## Hf-Pd-Cu compound HfPdCu (I4mm), (1 1 0) slab, 9.5 Å film
BLYP results
density of states within about 0.2 eV of the Fermi level: 0.514 states/eV per atom

## Rb<sub>2</sub>NiSb<sub>2</sub> (rubidium nickel antimonide), slab cut parallel to the (100) plane, about 7 Å thick (on the ordered crystal's own axes)
HSE12 results
calculated smallest direct gap: 1.897 eV